DFT results

At the r2SCAN level, tetragonal ScZrTa2C4 [No. 139] shows a volume-normalized absorption cross section of a small nanosphere in water (400–700 nm) of 12 μm²/μm³ and a volume-normalized absorption cross section of a small nanosphere in water (700–1350 nm) of 10 μm²/μm³.
At the r2SCAN+rVV10 level, orthorhombic C4H11Br2N [No. 62] shows a C–H nearest-neighbor distance of 1.09 angstrom, a C–N nearest-neighbor distance of 1.49 angstrom, a C–Br nearest-neighbor distance of 1.95 angstrom and a H–Br nearest-neighbor distance of 2.74 angstrom.
At the r2SCAN level, monoclinic MgHfNb2N4 [No. 10] shows a C46 of 56.7 GPa.
At the r2SCAN level, Sc2MoNi9 [P4/mmm] shows a L* value of 85, a CIELAB red-green coordinate a* of -3, a b* coordinate in CIELAB colour space of 2 and a CIE 1976 a,b chroma of 4.